amorphous InGaZnO4 (cooled at 270 K/ps), Ga atom (bonded to 4 O; 3.93 Å from the defect) at interstitial H (charge +1; as a hydroxyl; nearest metals Zn at 2.3 Å, Zn at 2.4 Å, Ga at 2.5 Å, Ga at 2.8 Å and In at 3.2 Å) by LAK on r2SCAN geometries (remark: such values missed their lab check; a learned potential made the glass) → quadrupole interaction constant C_Q of the ⁷¹Ga nucleus -21.6 MHz